Formula  System  Theory  Remark  Core-level Ga 2p3/2 binding energy (from the vacuum level of the adsorbate-free surface, calibrated to one measured line) [eV]
pristine β-Ga₂O₃(010)  surface Ga atom (bonded to 3 O, and to F of the adsorbate; 0.1 Å below the adsorbate-free surface's top heavy atom) beside reacted SiF4 (split into F3Si (on Ga and O) and F (on Ga)), at a coverage of 0.73/nm²  PBEsol ΔSCF on r2SCAN+rVV10 geometries  its lab check passed, but had no case like this; the surface is metastable, as it has a lower form; its calibration, in a metal, may not carry over; other products may be lower  1123.08